Calculated properties

Within r²SCAN ΔSCF on r²SCAN+rVV10 geometries, a C atom (in C12H13Ru; bonded to H and 2 C, and to Ru of the surface; one of 2 alike) of reacted (benzene)(1,3-cyclohexadiene)ruthenium (split into C12H13Ru (on Al and Ru) and H (on Ru)) on bare RuAl(110) (coverage 1.00 per nm²) (remark: its lab check passed, but had no case like this; other products may be lower) is found to have a C 1s core-level binding energy relative to E$_{F}$ (calibrated against one experimental peak) of 284.22 eV.
Within optB88-vdW//r²SCAN+rVV10, the reaction O-H* + HfI4 → O-HfI3* + HI on TiN(111) capped by 1 ML O in the next-layer N positions, with one in three O bearing H (0.93 nm² cell) (remark: not checked against measurements) is found to have a ΔE$_{r}$ for forming the adsorbed products from the non-interacting reactants of -1.21 eV, an energy of the separated products relative to the separated reactants of -0.77 eV and an energy required to desorb the gaseous product of 0.44 eV.
Within DD-PBE0 + transition-state theory with r²SCAN prefactors, an O vacancy holding one H in amorphous In-Zn oxide (In:Zn = 5:1) (mean over sites) (remark: a learned potential made the glass; not checked against measurements; in r2SCAN it would probably ionise first at some sites) is found to have a log10 of the rate in Hz at 100 °C for the lowest-barrier hop that takes H off a metal and into a hydroxyl, charge +1 of -1.4, a log10 of the rate in Hz at 250 °C for the lowest-barrier hop that takes H off a metal and into a hydroxyl, charge +1 of 2.8 and a log10 of the rate in Hz at 400 °C for the lowest-barrier hop that takes H off a metal and into a hydroxyl, charge +1 of 5.1.
Within rev-vdW-DF2, SiH$_{3}$CH$_{3}$ adsorbate on NiSi$_{2}$(111), Si-terminated is found to have a C-H bond length of the adsorbed species of 1.10 Å, a C-Si bond length of the adsorbed species of 1.88 Å and a longest Si–H bond in the adsorbed species of 1.50 Å.
H2O adsorbed on a full inhibitor layer of 3-hexyne (bound by hexyne → C6H9* + ½ H2; 3.2 per nm²) on bare Ru(0001) (1.57 nm² cell, gas at 10 Pa) was studied in transition-state theory on optB88-vdW//r²SCAN+rVV10 (remark: r2SCAN+rVV10 missed its lab check on layers' densities and losses), where its log₁₀ of the equilibrium fractional surface coverage of the undissociated molecule at 250 °C, reactions excluded equals -10.7.
Within r²SCAN+rVV10, a gain peak (mostly the antisymmetric deformation of CH3 bonded to N) in the infrared difference spectrum (after less before, reacting groups only, field normal to the surface, 20 cm-1 line width) of the step O-H* + Hf(NEtMe)4 → O-Hf(NEtMe)3* + HNEtMe on α-cristobalite SiO2(101) with 4.9 single silanols per nm² (1.6 nm² cell) (remark: not checked against measurements; the product may have lower forms) is found to have an infrared intensity per cell of a single line as high as the gain peak of 9.6 km/mol.
Within r²SCAN+rVV10, the reaction O-AlMe2* + O → O-AlMe(CH2)* + OH (hydrogen abstraction by a radical; following O-H* + AlMe3 → O-AlMe2* + CH4; the grafted Al is bonded to one O and one OH of the surface) on hydroxyl-terminated α-Al$_{2}$O$_{3}$(0001), 15.3 bridging OH per nm² (1.37 nm² cell) (remark: not checked against measurements) is found to have a reactant adsorption energy (negative if bound) of -0.18 eV, an overall reaction energy, from separated reactants to separated products of -0.33 eV, an energy of reaction from isolated reactants to isolated products, at the best site identified of -0.39 eV, an E$_{rxn}$ with the gaseous product still adsorbed, relative to the separated reactants of -0.85 eV and an energy of desorption of the gaseous product of 0.52 eV.
The initial uptake of tricarbonyl(trimethylenemethane)ruthenium after the inhibitor 3-hexyne (100 Pa; a layer with a one-molecule gap in each cell wherever it stays) on a-MoO$_{3}$ (4.1 OH/nm², model of Mo native oxide) vs. a-SiO$_{2}$ (4.1 OH/nm²) (precursor at 10 Pa) was studied in transition-state theory on rev-vdW-DF2//r²SCAN+rVV10 (no better than guessing on published processes) (remark: this method missed its lab check on sticking probabilities; first steps on ideal surfaces, not a film's selectivity; one patch of a glass that a learned potential made; the limits are for a further step that takes 1 s or no time; the reference surface relaxed to a lower form; the slab has a lower form; this approach missed its lab check on selectivity; uptake on oxidised Mo is rough), where its lower limit of log10 of the uptake rate on oxidized Mo over that on SiO$_{2}$ at 250 °C equals -0.1, its lower limit of log10 of the uptake rate on oxidized Mo over that on SiO$_{2}$ at 350 °C equals -2.0, its upper end of the estimated range of log10 of the oxidized Mo to SiO$_{2}$ uptake rate ratio at 250 °C equals 4.0 and its upper end of the estimated range of log10 of the oxidized Mo to SiO$_{2}$ uptake rate ratio at 350 °C equals 5.6.
Within ωB97M-V//r²SCAN+rVV10, the reaction Ga* + 3 F* + HCOOH(g) → Ga vacancy + GaF2(HCOO)(g) + HF(g) at a top Ga atom (originally bonded to 3 F and 2 O) on fluorinated β-Ga2O3(010), with 11.6 F per nm² (1.37 nm² cell) (remark: r2SCAN+rVV10 missed its lab check on which materials etch; the surface is metastable, as it has a lower form) is found to have an overall reaction energy per removed atom of 4.46 eV.
Ti in place of one Rh atom 4.0 Å below the Rh(110) surface was studied in BEEF-vdW on rescaled rev-vdW-DF2 geometries (remark: the same calculation in rev-vdW-DF2 missed its lab check on pure metals), where its formation energy of substitutional Ti on the Rh site (referenced to the elemental solids) equals -2.54 eV and its energy of the impurity at this site relative to the same kind of site 5.2 Å deep (negative means more stable here) equals -0.08 eV.
An O atom (bonded to 2 In and 1 Ga; 3.87 Å from the defect) at interstitial H (charge -1; as H on metal; nearest metals In at 1.9 Å, In at 2.0 Å, Ga at 2.8 Å, Ga at 3.2 Å and In at 3.4 Å) in amorphous indium-gallium oxide (3:1 In:Ga) was studied in LAK on r²SCAN geometries (remark: such values missed their lab check; a learned potential made the glass; usually not the lowest form at this charge), where its C_Q(¹⁷O) equals 4.77 MHz.
Within PBE0-D3(BJ), the gas-phase reaction SnMeF3 → SnF3 + Me is found to have a DH_298 (bond dissociation enthalpy) of 291.3 kJ mol⁻¹ and a ΔS(298 K, 1 bar) for the reaction of 152 J/(mol K).
Within RPBE//rev-vdW-DF2, TaCp2 adsorbed on Si-terminated TaSi2(10-12) (remark: the same calculation in rev-vdW-DF2 missed its lab check) is found to have a formation energy relative to Ta(s), CH$_{4}$(g) and H$_{2}$(g) of 12.64 eV.
Within PBEsol, migration of the hydrogen interstitial in α-tungsten (path: the lowest for long-range travel) (remark: this method missed its lab check) is found to have a migration energy E$_{m}$ at ΔV/V$_{0}$ = -1.5% (hydrostatic) of 0.210 eV, a migration energy E$_{m}$ at ΔV/V$_{0}$ = +1.5% (hydrostatic) of 0.203 eV, an E$_{m}$ at -2% biaxial (110) in-plane strain, most favourable orientation of 0.190 eV, an E$_{m}$ at +2% biaxial (110) in-plane strain, most favourable orientation of 0.118 eV, a lowest migration barrier over all orientations with uniaxial stress along [100] giving -1% strain of 0.194 eV and a lowest migration barrier over all orientations with uniaxial stress along [100] giving +1% strain of 0.175 eV.
Within rev-vdW-DF2, a single N_Si defect 4.4 Å beneath the Si-terminated t-MoSi$_{2}$(112) surface (N relaxes off the site) is found to have a z(N) − z(top atoms of clean surface) of -4.88 Å, a deviation of the nitrogen atom from the regular lattice position of 0.95 Å, a shortest d(N–Si) of 1.82 Å, a shortest d(N–Mo) of 2.22 Å, a net charge on nitrogen (Bader partitioning) of -1.56 e and a largest host-lattice atomic displacement u$_{max}$ of 0.19 Å.
Within unimolecular rate theory on ωB97M(2)//PBE0-D3(BJ), gaseous Ni(EtCp)2 (10 Pa in 100 Pa of N2) (remark: the same calculation in ωB97M-V missed its lab check on main-group rates) is found to have a decadic logarithm of the maximum total rate coefficient for single-step unimolecular decomposition in s⁻¹ at 100 °C of -19.1, a decadic logarithm of the maximum total rate coefficient for single-step unimolecular decomposition in s⁻¹ at 200 °C of -11.2, a decadic logarithm of the maximum total rate coefficient for single-step unimolecular decomposition in s⁻¹ at 300 °C of -6.0, a decadic logarithm of the maximum total rate coefficient for single-step unimolecular decomposition in s⁻¹ at 400 °C of -2.4 and a lower-limit temperature for total one-step unimolecular decomposition at 0.01 s⁻¹ of 415 °C.